| formula | symmetry | case | experiment | method | remark | result |
|---|---|---|---|---|---|---|
| CdSe₂Zn | P3m1, #156 | -1.2% biaxial strain in the (0001) plane | - | PET-OMat-S+D3(BJ) (machine-learned potential) | - | frequency of the lowest Γ-point optical mode (negative values denote imaginary frequencies) 37.08 cm-1 |
| Ni₃Pd₃V₂ | Fmmm, #69 | - | - | GGA-PBEsol | - | frequency of the lowest Γ-point optical mode (negative values denote imaginary frequencies) 71.45 cm-1 |
| Sr2CoBiO6 | I4/m | - | - | PET-OMat-S (machine-learned potential) | - | frequency of the lowest Γ-point optical mode (negative values denote imaginary frequencies) -176.8 cm-1 |
| AlCoPt₄Ru₂ | P4/mmm, #123 | - | - | GGA-PBEsol | not the ground state | frequency of the lowest Γ-point optical mode (negative values denote imaginary frequencies) 78.66 cm-1 |
| AlAu₃O₆ | P1̄, #2 | - | - | MACE-MPA-0+D3(BJ) (machine-learned potential) | - | frequency of the lowest Γ-point optical mode (negative values denote imaginary frequencies) 99.58 cm-1 |
| InLa₂NSc | P4/mmm, #123 | - | - | PET-OMat-S (machine-learned potential) | - | frequency of the lowest Γ-point optical mode (negative values denote imaginary frequencies) 71.50 cm-1 |
| Cl₆Fr₂KSc | Fm3̄m, #225 | - | - | PET-MAD-S 1.6 (machine-learned potential) | - | frequency of the lowest Γ-point optical mode (negative values denote imaginary frequencies) 30.68 cm-1 |
| CaRuCuSi2 | I-4m2 | - | - | PET-OMat-S (machine-learned potential) | - | frequency of the lowest Γ-point optical mode (negative values denote imaginary frequencies) 150.1 cm-1 |
| C14H14N4O4 | P-1 | at 4 GPa | - | rVV10 | - | frequency of the lowest Γ-point optical mode (negative values denote imaginary frequencies) 101.1 cm-1 |
| Ga₄Mn₈Ta₃Ti | Pm3̄m, #221 | - | - | PET-OMat-S (machine-learned potential) | - | frequency of the lowest Γ-point optical mode (negative values denote imaginary frequencies) 129.1 cm-1 |
| C₂₆H₂₈N₄O₂ | P2₁/c, #14 | - | - | PET-OMat-S+D3(BJ) (machine-learned potential) | - | frequency of the lowest Γ-point optical mode (negative values denote imaginary frequencies) 35.32 cm-1 |
| Na4Ga3Ge | Pmm2 | - | - | SevenNet-0 (machine-learned potential) | - | frequency of the lowest Γ-point optical mode (negative values denote imaginary frequencies) 27.02 cm-1 |
| Ge₅S₃Te₂ | Immm, #71 | - | - | PET-MAD-S 1.6 (machine-learned potential) | - | frequency of the lowest Γ-point optical mode (negative values denote imaginary frequencies) -157.0 cm-1 |
| BiCsNa₂ | Fm3̄m, #225 | - | - | GGA-PBEsol | - | frequency of the lowest Γ-point optical mode (negative values denote imaginary frequencies) 51.53 cm-1 |
| tetragonal LiO₂Y | - | - | - | MACE-MPA-0 (machine-learned potential) | - | frequency of the lowest Γ-point optical mode (negative values denote imaginary frequencies) 70.95 cm-1 |
| CCa₂Fe₂Ge₂ | C2/m, #12 | - | - | PET-OMat-S (machine-learned potential) | - | frequency of the lowest Γ-point optical mode (negative values denote imaginary frequencies) 116.8 cm-1 |
| MgCd2Hg2S5 | R3m | - | - | PET-OMat-S+D3(BJ) (machine-learned potential) | - | frequency of the lowest Γ-point optical mode (negative values denote imaginary frequencies) 19.43 cm-1 |
| FeGa₂Nb₂ | P4/mbm, #127 | - | - | PET-OMat-S (machine-learned potential) | - | frequency of the lowest Γ-point optical mode (negative values denote imaginary frequencies) -55.11 cm-1 |
| F₂NpO₂ | R3̄m, #166 | +3% uniaxial strain along [11-20], other dimensions held | - | BEEF-vdW | - | frequency of the lowest Γ-point optical mode (negative values denote imaginary frequencies) 83.66 cm-1 |
| O₃Y₂ | Pbca, #61 | - | O3Y2 (Ia-3): electronic permittivity 3.72 (square of refractive index), refractive index 1.92 (average index) | GGA-PBEsol | - | frequency of the lowest Γ-point optical mode (negative values denote imaginary frequencies) 65.53 cm-1; direction-averaged optical dielectric constant 4.305; n∞ (orientational average) 2.075 |
| BaRhSi | P213 | - | - | PET-OMat-S (machine-learned potential) | - | frequency of the lowest Γ-point optical mode (negative values denote imaginary frequencies) 57.55 cm-1 |
| AgInSn | F4̄3m, #216 | - | - | PET-OMat-S (machine-learned potential) | - | frequency of the lowest Γ-point optical mode (negative values denote imaginary frequencies) 41.92 cm-1 |
| EuAgAl3 | I4mm | - | - | PET-OMat-S (machine-learned potential) | - | frequency of the lowest Γ-point optical mode (negative values denote imaginary frequencies) 83.50 cm-1 |
| C₃Hf₂W₂ | C2/m, #12 | - | - | MACE-MPA-0 (machine-learned potential) | - | frequency of the lowest Γ-point optical mode (negative values denote imaginary frequencies) 114.1 cm-1 |
| C6Br4S4 | P21/c | - | - | PET-MAD-S 1.6+D3(BJ) (machine-learned potential) | - | frequency of the lowest Γ-point optical mode (negative values denote imaginary frequencies) 20.26 cm-1 |
| AlGa₂NSb₂ | P3m1, #156 | - | - | SevenNet-0 (machine-learned potential) | - | frequency of the lowest Γ-point optical mode (negative values denote imaginary frequencies) -26.16 cm-1 |
| Y2Ga2Sn2N | I4/mmm | - | - | PET-MAD-S 1.6 (machine-learned potential) | - | frequency of the lowest Γ-point optical mode (negative values denote imaginary frequencies) 66.08 cm-1 |
| LaPt₂Zn₂ | I4/mmm, #139 | - | - | MACE-MPA-0 (machine-learned potential) | - | frequency of the lowest Γ-point optical mode (negative values denote imaginary frequencies) 61.48 cm-1 |
| AlPd₃ | P6₃/mmc, #194 | - | - | MACE-MPA-0 (machine-learned potential) | - | frequency of the lowest Γ-point optical mode (negative values denote imaginary frequencies) -53.65 cm-1 |
| Bi₂S₂Se | Immm, #71 | - | - | LDA | - | frequency of the lowest Γ-point optical mode (negative values denote imaginary frequencies) -39.69 cm-1 |
| Al₄Cr₃Mg₄ | Cm, #8 | - | - | PET-OMat-S (machine-learned potential) | - | frequency of the lowest Γ-point optical mode (negative values denote imaginary frequencies) 88.32 cm-1 |
| brannerite-type O₆V₂Zn | - | - | - | GGA-PBEsol | - | frequency of the lowest Γ-point optical mode (negative values denote imaginary frequencies) 76.47 cm-1; direction-averaged optical dielectric constant 6.251; n∞ (orientational average) 2.500 |